First-principles data

Formula; Symmetry; Case; Method; Result
NiTeW; No. 156; -; BEEF-vdW; lowest ω_opt(Γ) (< 0 if imaginary) 99.94 cm⁻¹
AgHfNbO5; No. 15; on the lattice of AgHfVO5; PBEsol; "lowest ω_opt(Γ) (< 0 if imaginary) -90.72 cm⁻¹; direction-averaged optical dielectric constant 4.561; n_avg (long-wavelength limit, mean over directions) 2.136"
BrF2Na; No. 194; at 12 GPa; r2SCAN; lowest ω_opt(Γ) (< 0 if imaginary) -92.36 cm⁻¹
CLiTl; No. 216; -; PBEsol; lowest ω_opt(Γ) (< 0 if imaginary) 318.3 cm⁻¹
SrAg5; P6/mmm; +3% biaxial strain in the (11-20) plane; LDA; lowest ω_opt(Γ) (< 0 if imaginary) 44.62 cm⁻¹
AlCdGaSc; No. 47; -; HSE06; lowest ω_opt(Γ) (< 0 if imaginary) 100.6 cm⁻¹
F6Na3Zn; No. 146; on the lattice of Na3HgF6; PBEsol; lowest ω_opt(Γ) (< 0 if imaginary) 98.05 cm⁻¹
lanthanum sesquioxide; No. 148; -; r2SCAN; "lowest ω_opt(Γ) (< 0 if imaginary) 96.90 cm⁻¹; isotropic average of the lattice thermal conductivity tensor at 300 K 4.811 W/m·K; phonon thermal conductivity κph in the plane normal to c at 300 K 5.517 W/m·K; lattice thermal conductivity in the c direction at 300 K 3.400 W/m·K; average lattice thermal conductivity of the isotopically pure crystal at 300 K 4.812 W/m·K"
CaIrO6Pt; No. 149; -; PBEsol; lowest ω_opt(Γ) (< 0 if imaginary) 156.9 cm⁻¹
BiIn2N; No. 129; -; MACE-MPA-0 (machine-learned potential); lowest ω_opt(Γ) (< 0 if imaginary) -36.88 cm⁻¹
Re3S2SeTe3; No. 8; at 6 GPa; rVV10; lowest ω_opt(Γ) (< 0 if imaginary) 59.64 cm⁻¹
Mg3Se7Zn4; No. 160; -; PBEsol; "lowest ω_opt(Γ) (< 0 if imaginary) 25.99 cm⁻¹; isotropic average of the lattice thermal conductivity tensor at 300 K 10.15 W/m·K; phonon thermal conductivity κph in the plane normal to c at 300 K 10.77 W/m·K; lattice thermal conductivity in the c direction at 300 K 8.912 W/m·K; average lattice thermal conductivity of the isotopically pure crystal at 300 K 10.62 W/m·K"
CuGeSbTe; No. 160; on the lattice of CuGeAsTe; HSE06; lowest ω_opt(Γ) (< 0 if imaginary) 32.69 cm⁻¹
InAl2PAs2; I-4m2; -; LDA; lowest ω_opt(Γ) (< 0 if imaginary) 64.20 cm⁻¹
Cl6GeNa2Sn; No. 146; on the lattice of Na2SnGeBr6; PBEsol; lowest ω_opt(Γ) (< 0 if imaginary) 42.96 cm⁻¹
Al3BaH3Sn3Sr2; No. 146; -; MACE-MPA-0 (machine-learned potential); lowest ω_opt(Γ) (< 0 if imaginary) 74.15 cm⁻¹